Simulation summary

r²SCAN run on zinc sulfide polytype 54R finished: electron effective mass mn* (density of states) = 0.20 m0, effective density of states in the conduction band at 300 K = 2.2e+18 per cm³, E_CB2 − E_CB1 = 0.01 eV, hole effective mass = 1.4 m0, hole density-of-states effective mass = 1.9 m0, Nv at 300 K = 6.6e+19 per cm³; vs expt.: ZnS (phase not stated): hole mass 0.58 m_e
r²SCAN+rVV10 run on monoclinic C15H18ClNO (space group P2_1) finished: electron effective mass mn* (density of states) = 5.1 m0, effective density of states in the conduction band at 300 K = 2.9e+20 per cm³, E_CB2 − E_CB1 = 0.00 eV, hole effective mass = 12 m0, hole density-of-states effective mass = 10 m0, Nv at 300 K = 8.1e+20 per cm³
r²SCAN+rVV10 run on GeF2 (space group P212121) finished: electron effective mass mn* (density of states) = 1.8 m0, effective density of states in the conduction band at 300 K = 6.2e+19 per cm³, E_CB2 − E_CB1 = 0.09 eV, hole effective mass = 2.5 m0, hole density-of-states effective mass = 2.5 m0, Nv at 300 K = 9.7e+19 per cm³
r²SCAN run on monoclinic GdHfF7 (space group P2_1) finished: electron effective mass mn* (density of states) = 45 m0, effective density of states in the conduction band at 300 K = 7.7e+21 per cm³, energy difference from the first conduction band to the next with the same spin = 0.00 eV, hole effective mass = 48 m0, hole density-of-states effective mass = 21 m0, Nv at 300 K = 2.4e+21 per cm³
r²SCAN run on monoclinic BaSrPtO3 (space group C2/m) finished: electron effective mass mn* (density of states) = 2.2 m0, effective density of states in the conduction band at 300 K = 8.1e+19 per cm³, E_CB2 − E_CB1 = 0.07 eV, hole effective mass = 2.0 m0, hole density-of-states effective mass = 3.9 m0, Nv at 300 K = 2e+20 per cm³
r²SCAN+rVV10 run on tetragonal Ba2Ca2Bi2S (space group I4/mmm) finished: electron effective mass mn* (density of states) = 0.32 m0, effective density of states in the conduction band at 300 K = 4.6e+18 per cm³, E_CB2 − E_CB1 = 0.67 eV, hole effective mass = 0.41 m0, hole density-of-states effective mass = 1.4 m0, Nv at 300 K = 4.2e+19 per cm³
r²SCAN+U run on monoclinic Li2MnIrO6 (space group C2) finished: electron effective mass mn* (density of states) = 6.4 m0, effective density of states in the conduction band at 300 K = 4.1e+20 per cm³, energy difference from the first conduction band to the next with the same spin = 0.22 eV, hole effective mass = 4.0 m0, hole density-of-states effective mass = 6.5 m0, Nv at 300 K = 4.1e+20 per cm³
r²SCAN+U run on K4CrO4 (space group P-1) finished: electron effective mass mn* (density of states) = 0.76 m0, effective density of states in the conduction band at 300 K = 1.7e+19 per cm³, energy difference from the first conduction band to the next with the same spin = 0.51 eV, separation between Ec↑ and Ec↓ = 0.05 eV, hole effective mass = 12 m0, hole density-of-states effective mass = 8.4 m0